First-principles data

formula	space group	method	result
Ta6Mo2Rh	C2/m	DFT (r2SCAN)	electrons per atom (filled shells, Ta 5d) 3.9; band centre from the Fermi level (filled shells, Ta 5d) -2.31 eV; electrons per atom (filled shells, Mo 4d) 5.4; band centre from the Fermi level (filled shells, Mo 4d) -2.17 eV; electrons per atom (filled shells, Rh 4d) 8.1; band centre from the Fermi level (filled shells, Rh 4d) -3.61 eV
SbAtBr2	C2/m	r²SCAN+rVV10	volume 37.4 Å³/atom
SrPt2In2	C2/m	DFT (r2SCAN)	permittivity at 633 nm (ε1) -9.2; permittivity at 633 nm (ε2) 15
Sr5Pd2Ga	I4/mcm	DFT (r2SCAN)	field gradient Vzz (Pd) -7.05 ×10²¹ V/m²; field gradient's asymmetry (Pd) 0.10; quadrupole coupling size (Pd) 112 MHz; highest NQR line (Pd) 33.7 MHz; field gradient Vzz (Ga) -0.08 ×10²¹ V/m²; field gradient's asymmetry (Ga) 0.00
ScZr2NiAu2Al3	Amm2	DFT (r2SCAN)	shear modulus 57.9 GPa; Young's modulus 152 GPa; Poisson ratio 0.31; density 7.97 g/cm³; hydrostatic bulk modulus 136 GPa; universal anisotropy index 1.5
Ba5InSe6	C2/m	r²SCAN+rVV10	magnetic moment 0.00 μB/atom
Li2In2SiSe6	Cc	r²SCAN+rVV10 shifted to the HSE06 gap	theoretical onset above band gap 0.26 eV; onset of direct absorption at 10 per μm 3.52 eV; direct absorption at 589 nm 0.00 per μm; efficiency of an ideal solar cell 0.5 μm thick by direct absorption 8.1 %
CuGaAl2	Cmcm	DFT (r2SCAN)	resistivity times mean free path along worst axis 10.6 ×10⁻¹⁶ Ω m²
NaTlWCl6	P-31c	r²SCAN+U+rVV10	formation energy -1.29 eV/atom
La2FeN3	Immm	DFT (r2SCAN)	gap slope with pressure -6.6 meV/GPa; theoretical gap slope with log volume 1.02 eV; theoretical least direct gap slope with log volume 1.03 eV; log moment slope with log volume 0.44; hydrostatic bulk modulus 156 GPa
PdAuSi	F-43m	DFT (r2SCAN)	electrons per atom (filled shells, Pd 4d) 9.3; band centre from the Fermi level (filled shells, Pd 4d) -3.62 eV; electrons per atom (filled shells, Au 5d) 9.6; band centre from the Fermi level (filled shells, Au 5d) -5.62 eV; electrons per atom (filled shells, Si 3p) 3.0; band centre from the Fermi level (filled shells, Si 3p) -4.58 eV
InCl4	C2/m	r²SCAN+rVV10	volume 30.9 Å³/atom
Tl2MgO4	Imma	DFT (r2SCAN)	electron effective mass 0.17 m_e
Cs2BaCu2F7	I4/mmm	r²SCAN shifted to the HSE06 gap	refractive index at long wavelengths 2.49; electronic permittivity 6.19; refractive index at 589 nm 1.36; birefringence at long wavelengths 1.635; birefringence at 589 nm 0.451; onset of direct absorption at 1 per μm 0.66 eV
MnGa2Br8	C2/m	r²SCAN+U+rVV10	shear modulus 5.7 GPa; Young's modulus 14.6 GPa; Poisson ratio 0.28; density 4.10 g/cm³; hydrostatic bulk modulus 10.1 GPa; universal anisotropy index 3.4
C18H17FO4	P-1	r²SCAN + spin-orbit coupling	valence spin splitting 0.00 meV; valence spin splitting coefficient α 0.00 eV Å; conduction spin splitting 0.00 meV; conduction spin splitting coefficient α 0.00 eV Å
Mn4InGaC2	P-6m2	DFT (r2SCAN)	elastic constant (C11) 263 GPa; elastic constant (C12) 75.7 GPa; elastic constant (C13) 96.5 GPa; elastic constant (C33) 259 GPa; elastic constant (C44) 87.9 GPa
Gd3Pt2In3	P-62m	DFT (r2SCAN)	nearest neighbours (Gd–Pt) 2.96 Å; nearest neighbours (Pt–In) 3.04 Å
Rb2HgPaCl6	R3	hybrid DFT (HSE06)	theoretical least direct gap 3.45 eV
Na2CuMgF6	P21/c	r²SCAN+U	mean Bader charge (Na) 0.91 e; mean Bader charge (Cu) 1.46 e; mean Bader charge (Mg) 1.79 e; mean Bader charge (F) -0.84 e
YGeTe4	Cmc21	r²SCAN+rVV10	states at the Fermi level 0.32 per eV per atom
Mg14NiCrO16	Pmmm	r²SCAN+U	field gradient Vzz (Ni) -6.87 ×10²¹ V/m²; field gradient's asymmetry (Ni) 0.27; quadrupole coupling size (Ni) 26.9 MHz; highest NQR line (Ni) 13.6 MHz; field gradient Vzz (Cr) -9.12 ×10²¹ V/m²; field gradient's asymmetry (Cr) 0.49
Au2ZnSn	Pmmn	DFT (r2SCAN)	mean Bader charge (Au) -0.63 e; mean Bader charge (Zn) 0.55 e; mean Bader charge (Sn) 0.72 e
Ba2CaBi2	P-3m1	r²SCAN+rVV10	electron effective mass 0.19 m_e